DFT results

PdPtHg2 (space group Cmcm), (151) surface | DFT-r2SCAN | work function Φ 4.62 eV